DFT results

## orthorhombic Hf₂ZrFe₄Si₄ (Immm)
r2SCAN results
mean atomic volume: 14.6 Å^3/atom

## cubic BiRhS (P2₁3)
r2SCAN shifted to the HSE06 gap results
n∞: 4.61
electronic dielectric constant: 21.2
index of refraction n for 589 nm light: 4.77
photon energy at which the direct absorption coefficient reaches 1 μm⁻¹: 1.31 eV
calculated offset of the absorption onset above the band gap: 0.37 eV
photon energy at which the direct absorption coefficient reaches 10 μm⁻¹: 1.35 eV

## Sr2Cu4SbAs3 (P-4m2)
r2SCAN results
average volume of strontium atoms by Bader partitioning: 18.3 Å³
average volume of copper atoms by Bader partitioning: 15.1 Å³
average volume of antimony atoms by Bader partitioning: 25.7 Å³
average volume of arsenic atoms by Bader partitioning: 24.3 Å³

## rhombohedral Na₂Ca₃Br₆Cl₂ (R3̄m)
r2SCAN+rVV10 results
me* in the ab plane: 0.40 m0
electron effective mass along the c axis: 0.43 m0